Computed values

When a shorted capacitor of wurtzite Al0.67Sc0.33N (0001) between Al(111) electrodes (8 cation planes thick, ordered alloy with zigzag chains of the rarer cation, fcc Al strained to fit the film, abrupt single-domain model, with 1 N removed and 1 O added for each outermost cation at its top interface, polarized toward the top interface, at the interface that the polarization points toward) is calculated with r²SCAN+rVV10 (remark: not checked against measurements; an electrode reconstructed), the number of film–electrode Al–Al contacts per unit area is 14.5 per nm², the shortest Al(film)–Al(electrode) distance is 2.52 Å, the mean Al–Al contact length across the film/electrode interface is 2.73 Å, the areal density of Sc(film)–Al(electrode) contacts is 10.9 per nm², the shortest contact distance between film Sc and electrode Al atoms is 2.83 Å and the mean contact distance between the film's scandium and the electrode's aluminum atoms is 2.85 Å.